According to r2SCAN+rVV10 with HSE06 band edges, HfO2(110) (Pca2_1) grown on Si2CN4(100) (Aea2) has a valence band offset E_v(HfO2) − E_v(Si2CN4) of -0.74 eV and a conduction band offset E_c(HfO2) − E_c(Si2CN4) of -0.47 eV.
According to r2SCAN+rVV10, GaN(110) (F-43m)/MoTe2(0001) (P6_3/mmc) has a W_sep of 0.49 J/m2, a minimum interfacial distance of 3.03 angstrom and an interface dipole potential of 0.66 eV.
According to r²SCAN, a-ZrO2 with a crystalline Cr metal gate (remark: a learned potential made the glass) has a vacuum work function of the electrode cleaved from the insulator of 4.795 eV and an unrelaxed work of adhesion of 3.365 J/m2.
According to r2SCAN with HSE06 band edges, Zr on GaN(000-1) (remark: this method failed its lab check) has an n-type barrier height of 0.16 eV and a p-type barrier height of 2.99 eV.
According to r2SCAN with HSE06 band edges, Ta5Si3 in contact with Si(111), with Er segregated at the interface (remark: this method failed its lab check; 4f levels left out) has an n-type barrier height of 0.16 eV and a p-type barrier height of 0.96 eV.
According to r2SCAN+rVV10, Fd-3m TiW(100) [bcc (100)] on Fm-3m ScN(100) has a minimum interfacial distance of 1.97 angstrom and an interface dipole potential of 0.49 eV.
According to r2SCAN with HSE06 band edges, Sc on Ge(001) has an n-type barrier height of 0.04 eV and a p-type barrier height of 0.61 eV.
According to r2SCAN+rVV10, AlB2(10-12) (P6/mmm)/MgGeAs2(101) (I-42d) has a minimum interfacial distance of 2.11 angstrom and an interface dipole potential of 1.06 eV.
At the r2SCAN with HSE06 band edges level, WSi2 in contact with Si(111), with Sr segregated at the interface (remark: this method failed its lab check) shows an n-type barrier height of 0.38 eV and a p-type barrier height of 0.74 eV.
At the r2SCAN+rVV10 level, Rh(001) in contact with ZrO2(100) (polar orthorhombic hafnia type) (remark: this method failed a lab check: a work of adhesion's change between two substrates) shows a W_sep of 1.91 J/m2, an interfacial work of adhesion (bounded above by 2γ of the metal) of 1.91 J/m2 and a contact angle of 112 °.
At the HSE06 + SOC level, In0.375Al0.5625Ga0.0625As/In0.4375Al0.5625As0.875P0.125 on InP(110) shows a conduction band offset E_c(In0.4375Al0.5625As0.875P0.125) − E_c(In0.375Al0.5625Ga0.0625As) of 0.055 eV, a valence band offset E_v(In0.375Al0.5625Ga0.0625As) − E_v(In0.4375Al0.5625As0.875P0.125) of 0.055 eV, a calculated E_g(In0.375Al0.5625Ga0.0625As) of 1.431 eV and a calculated E_g(In0.4375Al0.5625As0.875P0.125) of 1.541 eV.
At the r2SCAN+rVV10 level, Sb(0001) on Ti-ended PbTiO3(100) (tetragonal perovskite structure) shows an equilibrium interface separation d_eq of 2.89 angstrom.
According to r2SCAN+rVV10, InGaAs2(112) (P-4m2) [zincblende (110)]/AgInSe2(110) (I-42d), coincidence cell 2 has a W_sep of 1.16 J/m2, a minimum distance across the interface of 2.46 angstrom and an interface dipole energy of -0.26 eV.
At the r2SCAN with HSE06's opening level, amorphous SiO2/largely crystalline HfO2 with an oxide layer of 50% Sc and 50% Sr (remark: a learned potential made the glass) shows a calculated slab band gap of 4.896 eV.
At the r2SCAN+rVV10 level, Ga(001) (Cmce)/CaZnF4(001) (I4_1/a) shows a minimum interfacial distance of 2.34 angstrom and an interface dipole potential of 0.32 eV.
According to r2SCAN+rVV10, Pm-3m VRh3(100) on P31c Si3N4(10-10) (remark: this method failed a lab check: work of separation) has a W_sep of 3.75 J/m2.